First-principles data

| Crystal | Theory | Work per unit area to separate the interface into two free surfaces [J m-2] | Shortest nearest-neighbor distance across the interface [Å] | Dipole-induced potential shift at the interface [eV] |
|---|---|---|---|---|
| GaP(110)/cubic GaN(110) interface | r2SCAN+rVV10 | 1.70 | 1.77 | 0.40 |
| cubic GaN(110)/AlP(110) interface | r2SCAN+rVV10 | 2.01 | 1.77 | -0.32 |